First-principles data

Within PET-MAD-S 1.6 (machine-learned potential), PbGeC$_{14}$ in Imm2 is found to have a min. optical phonon freq. at Γ (imag. as negative) of 131.1 cm⁻¹. zinc pyroarsenate in C2/m was studied in PBEsol, where its min. optical phonon freq. at Γ (imag. as negative) equals -107.1 cm⁻¹, its mean electronic dielectric constant ε$_∞$ equals 4.012 and its n$_∞$ (orientational average) equals 2.003. Within LAK, a 2D form of gallium monoselenide (ε$_{biax}$ = +1.6% in plane) is found to have a min. optical phonon freq. at Γ (imag. as negative) of 95.31 cm⁻¹. HfZrGe2O8 in P2 was studied in MACE-MPA-0 (machine-learned potential), where its min. optical phonon freq. at Γ (imag. as negative) equals 92.03 cm⁻¹. GeZrO4 in Cmmm was studied in PBE+U, where its min. optical phonon freq. at Γ (imag. as negative) equals 118.2 cm⁻¹. monoclinic indium(II) selenide was studied in PBE+D3, where its min. optical phonon freq. at Γ (imag. as negative) equals 50.17 cm⁻¹. Within PET-MAD-S 1.6 (machine-learned potential), CdZnSeTe in R3m (+0.8% biaxial strain parallel to (0001)) is found to have a min. optical phonon freq. at Γ (imag. as negative) of 37.99 cm⁻¹. GaIn$_3$N$_4$ in P-43m was studied in PBEsol+D3(BJ), where its min. optical phonon freq. at Γ (imag. as negative) equals 115.1 cm⁻¹. Ge7C in P3m1 was studied in GFN1-xTB (tight binding), where its min. optical phonon freq. at Γ (imag. as negative) equals 39.05 cm⁻¹. Within GFN1-xTB (tight binding), GeSi$_3$ in P2/m (-2.4% biaxial strain parallel to (100)) is found to have a min. optical phonon freq. at Γ (imag. as negative) of 65.42 cm⁻¹. Within PBEsol, Al$_2$PSb in R3m (+0.8% biaxial strain parallel to (0001)) is found to have a min. optical phonon freq. at Γ (imag. as negative) of 70.02 cm⁻¹. Within PBEsol, sinoite (disilicon dinitride oxide) (external pressure of 4 GPa) is found to have a min. optical phonon freq. at Γ (imag. as negative) of 197.2 cm⁻¹. Within GFN1-xTB (tight binding), Ge$_5$Si$_3$ in P3m1 (-3.6% axial strain in the [0001] direction) is found to have a min. optical phonon freq. at Γ (imag. as negative) of 42.34 cm⁻¹. silicon(IV) oxide in P6$_2$22 (+3% biaxial strain parallel to (10-10)) was studied in PBEsol, where its min. optical phonon freq. at Γ (imag. as negative) equals 39.23 cm⁻¹. Within PBEsol+D3, aluminium nitride in P6$_3$/mmc (+1.5% axial strain in the [11-20] direction) is found to have a min. optical phonon freq. at Γ (imag. as negative) of 181.6 cm⁻¹. Within PBE, BeZnO$_2$ in P3m1 (+0.75% biaxial strain parallel to (0001)) is found to have a min. optical phonon freq. at Γ (imag. as negative) of 179.4 cm⁻¹, a mean electronic dielectric constant ε$_∞$ of 3.837, a n$_∞$ (orientational average) of 1.959 and a n$_e$ − n$_o$ of 0.046. Within PBE, CoAl$_3$ in Pm-3m (-1.5% axial strain in the [111] direction) is found to have a min. optical phonon freq. at Γ (imag. as negative) of 142.7 cm⁻¹. Ga$_2$TaNbN$_4$ in P-6m2 was studied in PET-OMat-S (machine-learned potential), where its min. optical phonon freq. at Γ (imag. as negative) equals 93.28 cm⁻¹. SnSi2Ge3 in I-4m2 (-0.75% biaxial strain in the (001) plane) was studied in GFN1-xTB (tight binding), where its min. optical phonon freq. at Γ (imag. as negative) equals 44.64 cm⁻¹. MoSSe in P6$_3$mc (ε = +1.6% along [1-100], all other strain components zero) was studied in LDA, where its min. optical phonon freq. at Γ (imag. as negative) equals 30.01 cm⁻¹. Pb$_2$SnSe$_3$ in P-3m1 was studied in PBE, where its min. optical phonon freq. at Γ (imag. as negative) equals -26.74 cm⁻¹. Within PET-OMat-S (machine-learned potential), fluorite-type cobalt disilicide (external pressure of 3 GPa) is found to have a min. optical phonon freq. at Γ (imag. as negative) of 327.3 cm⁻¹. Within rev-vdW-DF2, AlPS4 in I222 is found to have a min. optical phonon freq. at Γ (imag. as negative) of 77.57 cm⁻¹. CsCl-type CsH in Pm-3m (+2.25% shear strain between [110] and [001]) was studied in PBE, where its min. optical phonon freq. at Γ (imag. as negative) equals 259.9 cm⁻¹ and its mean electronic dielectric constant ε$_∞$ equals 3.567.